DFT results

Q³ α-cristobalite SiO$_{2}$(101) surface (4.9 SiOH nm⁻²), band of the Mo-C stretch of C bonded to Mo and O (one mode per cell) at the reacting site after the step Mo(CO)6 → Mo(CO)5* + CO, cell area 1.6 nm² by r2SCAN+rVV10 (remark: the product may have lower forms) => mean internuclear distance r of the bonds taking part in the stretch 1.965 Å, Cartesian force constant of the bonded pair projected onto the bond axis 12.9 eV/Å²
a shorted capacitor of tetragonal (P4mm) BaTiO3 (001) between Al(001) electrodes, 16 cation planes thick, ending in TiO2 below and BaO above, fcc Al strained to fit the film, started as one domain, polarized away from the top interface by TASK on r2SCAN+rVV10 geometries (remark: the same calculation in HSE06 missed its lab check; an electrode reconstructed; carriers spilled into the film in r2SCAN+rVV10, so barriers and fields reflect a pinned band edge, not the interface) => Schottky barrier for electrons Φ$_{Bn}$ (P away from the contact) -0.39 eV, electron barrier Φ$_{e}$ at the interface with positive bound polarization charge -0.11 eV, hole Schottky barrier height with polarization pointing away from the interface 3.00 eV, E$_{F}$ − E$_{V}$ at the interface that the polarisation points towards 2.72 eV
sphalerite ZnTe, substitutional O impurity at the Te site, neutral, O relaxed off-center by r2SCAN => smallest eigenvalue of the on-site force-constant matrix of O 3.2 eV/Å², on-site IFC of O (intermediate axis) 13.0 eV/Å², on-site IFC of O (stiffest axis) 13.0 eV/Å²
Mo in Im-3m, Cu-Cl pair (Cu on Mo's site and Cl on Mo's site), 108-site supercell by PBEsol on rescaled r2SCAN geometries (remark: not checked against measurements; only an order of magnitude, with no vibrational entropy) => log10 of the equilibrium association constant K = [XY]/([X][Y]) in dilute solution at 100 °C (pair and free-solute concentrations per host atom) 5.3, log10 of the equilibrium association constant K = [XY]/([X][Y]) in dilute solution at 400 °C (pair and free-solute concentrations per host atom) 3.0